compound  symmetry  system  theory  lowest ω_opt(Γ) (< 0 if imaginary) [1/cm]
ZrS₂  R3̄m  -  rVV10  137.9
GaAlPAs  R3m  ε = -3% along [0001], all other strain components zero  PET-MAD-S 1.6+D3(BJ) (machine-learned potential)  68.39
beta-cristobalite SiO₂  I4̄2d  -  PET-OMat-S+D3(BJ) (machine-learned potential)  154.2
Zn₃V₂O₈  P1̄  -  hybrid DFT (HSE06)  73.31